First-principles data

Q: What does r²SCAN+SOC give for a (100)-oriented surface of ScPt2Si2 (#129) (9.7 Å thick) (remark: doubtful: it includes the strain energy of another functional's geometry)?
A: The surface formation energy is 1.64 J/m2.

Q: What does SevenNet-0 (machine-learned potential) give for a (11-20)-oriented surface of calcium hafnate (#148) (8.3 Å thick)?
A: The surface formation energy is 1.14 J/m2.

Task: estimate the PET-OMat-S (machine-learned potential) result for a (10-10)-oriented surface of Y4Ag2ZnAl (#166) (7.3 Å thick).
Answer: surface formation energy 1.05 J/m2

Task: estimate the r²SCAN+rVV10 result for a (10-10)-oriented surface of Nb2V3Fe (#194) (4.3 Å thick).
Answer: surface formation energy 3.15 J/m2